{"formula": "Na2ScAgF6", "sg": "R3", "case": "neutral F interstitial, 30-atom cell", "xc": "r²SCAN+D3(BJ)-ATM", "cell spin magnetic moment [μ_B]": 1, "maximum atom-resolved spin moment [μ_B]": 0.373}
{"formula": "HfGeSiN4", "sg": "No. 8", "case": "neutral silicon monovacancy (4-fold site), 28-atom cell", "xc": "r2SCAN meta-GGA", "cell spin magnetic moment [μ_B]": 3.942, "maximum atom-resolved spin moment [μ_B]": 0.633}
{"formula": "Li2B2S5", "sg": "No. 63", "case": "antimony on the sulfur site (site 1 of 3), 1 in 30", "xc": "r²SCAN+D4", "cell spin magnetic moment [μ_B]": 1, "maximum atom-resolved spin moment [μ_B]": 0.189}
{"formula": "CuTiO3", "sg": "P-1", "case": "neutral Ti vacancy, 30-atom cell", "xc": "mBEEF", "cell spin magnetic moment [μ_B]": 0.000, "maximum atom-resolved spin moment [μ_B]": 0.639}
{"formula": "2H-WSe2", "case": "lithium on the tungsten site, 1 in 18", "xc": "rVV10", "remark": "doubtful: the moment doesn't fit the electron count, so bands are partly filled on this k-mesh", "cell spin magnetic moment [μ_B]": 1.999, "maximum atom-resolved spin moment [μ_B]": 0.148}
{"formula": "wurtzite ZnSe", "sg": "P63mc", "case": "Pt substituting for Zn, 1 in 18", "xc": "DFT (PBEsol)", "cell spin magnetic moment [μ_B]": 1.97, "maximum atom-resolved spin moment [μ_B]": 0.724}
{"formula": "KPbP", "sg": "No. 186", "case": "neutral potassium antisite on the lead site, 24-atom cell", "xc": "BLYP", "cell spin magnetic moment [μ_B]": 0.985, "maximum atom-resolved spin moment [μ_B]": 0.151}
{"formula": "chalcopyrite-type ZnSnSb2", "case": "manganese on the tin site, 25% Mn", "xc": "SCAN", "remark": "doubtful: the moment doesn't fit the electron count, so bands are partly filled on this k-mesh", "cell spin magnetic moment [μ_B]": 3.625, "maximum atom-resolved spin moment [μ_B]": 4.078}
{"formula": "BaSe3", "sg": "No. 63", "case": "arsenic on the selenium site (5-fold site), 1 in 24", "xc": "r2SCAN meta-GGA", "cell spin magnetic moment [μ_B]": 1, "maximum atom-resolved spin moment [μ_B]": 0.304}
{"formula": "double perovskite Cs2AgAuCl6", "sg": "No. 139", "case": "tellurium on the chlorine site (next to 1 Ag), 1 in 24", "xc": "r²SCAN+D3(BJ)", "cell spin magnetic moment [μ_B]": 1, "maximum atom-resolved spin moment [μ_B]": 0.592}
{"formula": "AgAlSe2", "sg": "P-4m2", "case": "neutral Ag-on-Se antisite, 32-atom cell", "xc": "r²SCAN+D3(BJ)-ATM", "cell spin magnetic moment [μ_B]": 1, "maximum atom-resolved spin moment [μ_B]": 0.116}
{"formula": "NpOS", "sg": "No. 129", "case": "arsenic on the sulfur site, 1 in 8", "xc": "DFT (PBEsol)", "cell spin magnetic moment [μ_B]": 23, "maximum atom-resolved spin moment [μ_B]": 2.649}
{"formula": "Al2TaNbO8", "sg": "No. 8", "case": "phosphorus on the oxygen site (site 6 of 8), 12.5% P", "xc": "WC", "cell spin magnetic moment [μ_B]": 1, "maximum atom-resolved spin moment [μ_B]": 0.277}
{"formula": "BeCd4Se5", "sg": "No. 82", "case": "arsenic on the selenium site (next to 4 Cd), 1 in 15", "xc": "DFT-LDA", "remark": "doubtful: the moment doesn't fit the electron count, so bands are partly filled on this k-mesh", "cell spin magnetic moment [μ_B]": 0.763, "maximum atom-resolved spin moment [μ_B]": 0.165}
{"formula": "MgZn2S3", "sg": "No. 36", "case": "neutral zinc monovacancy, 48-atom cell", "xc": "DFT (PBEsol)", "remark": "doubtful: the moment doesn't fit the electron count, so bands are partly filled on this k-mesh", "cell spin magnetic moment [μ_B]": 0.743, "maximum atom-resolved spin moment [μ_B]": 0.131}
{"formula": "orthorhombic CaSnO3", "case": "phosphorus on the oxygen site (next to 2 Ca and 2 Sn), 1 in 24", "xc": "MS1", "cell spin magnetic moment [μ_B]": 1, "maximum atom-resolved spin moment [μ_B]": 0.351}
{"formula": "high-temperature hexagonal BaAl2O4", "case": "cadmium on the aluminum site, 1 in 12", "xc": "r²SCAN+rVV10", "cell spin magnetic moment [μ_B]": 1, "maximum atom-resolved spin moment [μ_B]": 0.175}
{"formula": "Ga2Se2Te", "sg": "I41md", "case": "Hg substituting for Ga, 1 in 16", "xc": "r²SCAN+rVV10", "remark": "doubtful: the moment doesn't fit the electron count, so bands are partly filled on this k-mesh", "cell spin magnetic moment [μ_B]": 0.714, "maximum atom-resolved spin moment [μ_B]": 0.143}
{"formula": "orthorhombic SrSnO3", "sg": "Pnma", "case": "Bi substituting for Sn, 1 in 8", "xc": "MVS", "cell spin magnetic moment [μ_B]": 0.928, "maximum atom-resolved spin moment [μ_B]": 0.230}
{"formula": "SrLaFeSnO6", "sg": "Pc", "case": "Zn substituting for Fe, 1 in 4", "xc": "r2SCAN meta-GGA", "remark": "not the ground state", "cell spin magnetic moment [μ_B]": 14, "maximum atom-resolved spin moment [μ_B]": 3.902}
{"formula": "MgMnVP2O8F2", "sg": "P-1", "case": "neutral O vacancy (site 3 of 4), 30-atom cell", "xc": "vdW-DF-cx", "cell spin magnetic moment [μ_B]": 12, "maximum atom-resolved spin moment [μ_B]": 4.189}
{"formula": "Na2AuBi", "sg": "Cmcm", "case": "Sn substituting for Bi, 1 in 8", "xc": "vdW-DF2", "remark": "doubtful", "cell spin magnetic moment [μ_B]": 0.407, "maximum atom-resolved spin moment [μ_B]": 0.069}
{"formula": "In2Ga3P5", "sg": "C2", "case": "neutral P interstitial, 30-atom cell", "xc": "DFT (PBEsol)", "cell spin magnetic moment [μ_B]": 0.998, "maximum atom-resolved spin moment [μ_B]": 0.193}
{"formula": "Eu2Sn2O7 pyrochlore", "case": "neutral oxygen monovacancy (next to 4 Eu), 44-atom cell", "xc": "HSEsol", "cell spin magnetic moment [μ_B]": 50, "maximum atom-resolved spin moment [μ_B]": 6.207}